DFT results

PBEsol run on HgZn2S3 (P21, #4) (remark: doubtful: it relaxed to a cell whose proportions differ from the given one's by over 8%) finished: bulk modulus B0 = 71 GPa
GW (G₀W₀@r²SCAN) run on Cd4S3Se (P-4m2), neutral Se vacancy, 32-atom cell finished: calculated largest spacing between adjacent energy levels near the Fermi level = 2.110 eV, calculated electronic gap between occupied and empty levels = 2.110 eV
HSEsol run on CuCoS2, thin film exposing the (11-20) face, about 12 Å thick (on the ordered crystal's own axes), with Ni for the outermost Co (remark: doubtful: this k-mesh is coarse for a metal) finished: vacuum work function = 5.79 eV
r2SCAN run on LiBaP (P-6m2, #187), Sc on the Ba site, 1 in 8 finished: length of lattice vector a = 4.360 angstrom, cell parameter along the c axis = 4.415 angstrom, average distance from the dopant site to its 12 nearest neighbors = 3.220 angstrom, relative variation of the volume per atom = -4.729 %
r2SCAN run on InAl2N3 (Imm2), neutral H interstitial, 54-atom cell, from the pure elements finished: defect formation energy = 2.03 eV
MGGAC run on Pd7Cu5, (100) film, about 7 Å thick ({10-10} on the underlying hexagonal axes), with Zn for the outermost Cu finished: DOS within ~0.2 eV of EF = 0.863 states/eV per atom
PET-OMAD-S (machine-learned potential) run on Rh2As2TeSe (P21, #4) finished: volume per atom = 18.5 A^3/atom
PBEsol run on Y2Ni2Ga (Immm, #71) finished: E_f = -0.58 eV atom⁻¹